DFT results

HSE06+D3(BJ) run on HfSe₅ in Cmcm, point defect V_Hf×, 36-atom host supercell (remark: doubtful: the moment doesn't fit the electron count, so bands are partly filled on this k-mesh) finished: computed max. energy gap near E_F = 0.349 eV, computed occupied-unoccupied gap = 0.000 eV, total spin moment per cell = 1 μ_B, largest single-site spin moment (m_max) = 0.207 μ_B